First-principles data

formula & case & method & remark & change in s-orbital occupation in the atomic sphere relative to the same atom in the defect-free structure \\
\hline
amorphous InGaZnO4 & Ga atom (with a share of the trapped electrons; neighbours O at 1.83, 1.86 and 1.87 Å; nearest metal In at 2.75 Å; 1.43 Å from the defect) at an O vacancy holding one H (charge -1; as H on metal; the missing O was bonded to 1 In, 1 Ga and 1 Zn; nearest metals Ga at 1.4 Å, In at 1.7 Å, Zn at 2.2 Å, Zn at 3.3 Å and In at 3.5 Å) & r²SCAN & a learned potential made the glass; metals trap two of the electrons, and in HSE06 such forms are almost never as stable as charge +1 & 0.06 \\